Computed values

crystal, space group, theory, result
Ta2NiTe6, C2/m, r2SCAN+rVV10, K_0 32 GPa
MgPd6Ag5, "Cmmm, no. 65", r²SCAN, avg. Im ε_inter for λ from 800 to 2500 nm 13